When a F dopant on an O site adjacent to a Sc dopant on a Hf site in o-HfO$_{2}$ (space group Pca2$_{1}$) (charge -1, spin 1/2, on the O site with 3 Hf at a mean 2.10 Å, about C1 symmetry, nucleus: Hf with 7 O at 2.04 to 2.26 Å, 3.25 Å from the atom with the most spin) is calculated with DD-PBE0 on HSE06 geometries (remark: this charge is never the stable one; the electron may be partly the host's own), the net spin on the atom (in its Voronoi cell) is 0.227 electrons.
When F on O's site next to La on Hf's site in HfSiO4 (space group I41/amd) (charge -1, spin 1/2, about Cs symmetry, nucleus: F with 1 Si at 1.85 Å, 1 Hf at 2.37 Å and 1 La at 2.42 Å, part of the defect, 1.85 Å from the atom with the most spin) is calculated with PBEsol on HSE06 geometries (remark: this charge is never the stable one), the net spin on the atom (in its Voronoi cell) is 0.000 electrons.
We ran hybrid DFT (HSE06) on Zn on a lattice site adjacent to Cr at an interstitial site in c-Si (charge +1, spin 3/2, about C3v symmetry, nucleus: Si with 4 Si at 2.34 to 2.35 Å, 4.9 Å from the atom with the most spin, mean of 3 alike) (remark: may be spin-contaminated) and found that its net spin on the atom (in its Voronoi cell) is -0.001 electrons, its net s spin on the atom (in its PAW sphere) is 0.002 electrons, its net p spin on the atom (in its PAW sphere) is -0.004 electrons and its net d spin on the atom (in its PAW sphere) is 0.001 electrons.
When As on Si's site next to vanadium (V, which isn't a vacancy) on Si's site in 4H-SiC (space group P63mc) (4H polytype, charge 0, spin 1, on the hexagonal site of Si and the quasi-cubic site of Si, about Cs symmetry, nucleus: V with 4 C at 2.01 to 2.07 Å, part of the defect and with the most spin) is calculated with r2SCAN on HSE06 geometries, the net spin on the atom (in its Voronoi cell) is 1.803 electrons.
We ran PBEsol on HSE06 geometries on Al on La's site next to Y on La's site in hexagonal La2O3 (space group P-3m1) (charge +1, spin 1/2, about C1 symmetry, nucleus: La with 7 O at 2.33 to 3.17 Å, 3.17 Å from the atom with the most spin) (remark: a lower, rearranged state exists) and found that its net spin on the atom (in its Voronoi cell) is 0.000 electrons.
We ran DD-PBE0 on HSE06 geometries on a Sc dopant on a Zr site adjacent to a Sc dopant on a Zr site in monoclinic ZrO$_{2}$ (space group P2$_{1}$/c) (charge -1, spin 1/2, about C1 symmetry, nucleus: Sc with 7 O at 2.06 to 2.27 Å, part of the defect, 2.15 Å from the atom with the most spin) (remark: this charge is never the stable one) and found that its net spin on the atom (in its Voronoi cell) is -0.011 electrons.
We ran hybrid DFT (HSE06) on a B dopant on a Si site adjacent to a S dopant on an O site in alpha-quartz SiO$_{2}$ (charge +2, spin 1/2, about C1 symmetry, nucleus: S with 1 O at 1.58 Å and 1 Si at 2.36 Å, part of the defect and with the most spin) and found that its net spin on the atom (in its Voronoi cell) is 0.721 electrons, its net s spin on the atom (in its PAW sphere) is 0.018 electrons, its net p spin on the atom (in its PAW sphere) is 0.461 electrons and its net d spin on the atom (in its PAW sphere) is 0.006 electrons.
When a Mg dopant on a Ga site adjacent to a missing As atom in zinc-blende GaAs (charge +1, spin 1/2, about C3v symmetry, nucleus: As with 4 Ga at 2.44 to 2.47 Å, 6.01 Å from the atom with the most spin, mean of 3 alike) is calculated with r2SCAN on HSE06 geometries (remark: this charge is never the stable one; not fully relaxed), the net spin on the atom (in its Voronoi cell) is 0.008 electrons.
We ran DD-PBE0 on HSE06 geometries on an Ir dopant on a Ga site in wurtzite GaN (charge +1, spin 1/2, about Cs symmetry, nucleus: Ir with 4 N at 1.97 to 2.00 Å, part of the defect and with the most spin) and found that its net spin on the atom (in its Voronoi cell) is 0.559 electrons.
We ran DD-PBE0 on HSE06 geometries on Bi on Ge's site next to P on Ge's site in diamond-cubic Ge (space group Fd-3m) (at the measured lattice, charge +1, spin 1/2, about Cs symmetry, nucleus: Bi with 3 Ge at 2.70 Å and 1 P at 2.76 Å, part of the defect, 2.76 Å from the atom with the most spin) (remark: this charge is never the stable one) and found that its net spin on the atom (in its Voronoi cell) is 0.108 electrons.
We ran r2SCAN on HSE06 geometries on Be on a lattice site adjacent to N on a lattice site in C (space group Fd$\bar{3}$m) (charge 0, spin 1/2, about Cs symmetry, nucleus: C with 4 C at 1.49 to 1.55 Å, 1.49 Å from the atom with the most spin) and found that its net spin on the atom (in its Voronoi cell) is 0.003 electrons.
When a W dopant on a Hf site adjacent to a missing O atom in HfZrO$_{4}$ (space group Pc) (polar orthorhombic phase, Hf and Zr in alternate (001) planes, charge 0, spin 1, on the O site with 2 Hf and 2 Zr at a mean 2.19 Å, about C1 symmetry, nucleus: W with 6 O at 2.07 to 2.17 Å, part of the defect and with the most spin) is calculated with DD-PBE0 on HSE06 geometries, the net spin on the atom (in its Voronoi cell) is 1.602 electrons.
We ran PBEsol on HSE06 geometries on a P dopant on a Si site adjacent to a P dopant on a Si site in ZrSiO$_{4}$ (space group I4$_{1}$/amd) (charge +1, spin 1/2, about Cs symmetry, nucleus: P with 4 O at 1.53 to 1.55 Å, part of the defect, 3.02 Å from the atom with the most spin) (remark: this charge is never the stable one) and found that its net spin on the atom (in its Voronoi cell) is 0.002 electrons.
We ran hybrid DFT (HSE06) on a Cu dopant on a Ga site in zinc-blende GaP (space group F$\bar{4}$3m) (charge 0, spin 1, about C3v symmetry, nucleus: P with 4 Ga at 2.36 to 2.37 Å, 5.98 Å from the atom with the most spin, mean of 3 alike) (remark: sensitive to the k-mesh) and found that its net spin on the atom (in its Voronoi cell) is 0.021 electrons, its net s spin on the atom (in its PAW sphere) is 0.001 electrons and its net p spin on the atom (in its PAW sphere) is 0.013 electrons.